Computed values

fcc cobalt by PBEsol => lattice parameter along the a axis 3.465 Å, mass density 9.409 g/cm³, mean nearest-neighbor separation 2.450 Å; vs measured: a = 3.545 Å (α (fcc), above 422 °C), density 8.8 g/cm³ (fcc, 298 K)